First-principles data

With ωB97X-D3(BJ), we obtain for gaseous BMe2⁻ (singlet, anion of: dimethylboron) a distance between the central B atom and a coordinating C atom of 1.600 angstrom and a ∠C–B–C of 109 °.